V2O5 (space group Pnma) by r²SCAN+rVV10 -> average QTAIM charge of V 2.30 e, average QTAIM charge of O -0.92 e
PtRhTa$_{2}$ (space group I4/mmm, no. 139) by r²SCAN -> volume per atom 16 Å3/atom